First-principles data

At the PBEsol level, the band of the Si-Cl stretch of Cl bonded to Si (one mode per cell) at the reacting site after the step O-H* + SiMe3Cl → O-SiMe2Cl* + CH4 on Q³ α-cristobalite SiO2(101) surface (4.9 SiOH nm⁻²) (1.6 nm² cell) (remark: not checked against measurements; the product may have lower forms; less sure, as it couples to atoms that were held; rough, from few k-points) shows a sum of the two in-plane components of the infrared intensity per cell of 61 km/mol.